First-principles data

C2Ge2Mo3Ti (space group P3m1)
functional: DFT (PBEsol)
E_f: -0.38 eV/atom

Li3P2Y (space group P-3m1)
functional: CAM-B3LYP
calculated bandgap energy: 3.33 eV